Simulation summary

We ran PBE on DyCo2Ge2 (I4/mmm) and found that its formation energy is -0.60 eV/atom.
When double perovskite Sr2ScTaO6 (P21/c) is calculated with PBE, the magnetic moment is 0.00 μB/atom.
We ran PBE on YCo2B2 (P-1) (NSP calculation) and found that its shear modulus is 77 GPa and its Young's modulus is 201 GPa.
We ran PBE on Cr2ReO6 (P42/mnm) and found that its formation energy is -1.80 eV/atom.
We ran r2SCAN on MgHf2O5 (Cc) (NSP calculation) and found that its volume is 11.5 Å³/atom.
We ran HSE06 on K2CdSiTe4 (I-42m) and found that its calculated band gap is 1.74 eV.
When Mg3Fe2O4(OH)4 (P-3m1) is calculated with r²SCAN+rVV10, the volume is 9.3 Å³/atom.
When CeIrPt2 (P4/mmm) is calculated with r2SCAN, the density is 17.25 g/cm³, the energy above competing phases is 63 meV/atom, the cohesive energy is 6.44 eV/atom and the states at Fermi level is 0.80 per eV per atom.